## yttrium platinum palladium phosphide Y₂PtPdP₂ [P6̄m2]
PBEsol results
average DOS within approximately ±0.2 eV of the Fermi level: 0.392 states/eV per atom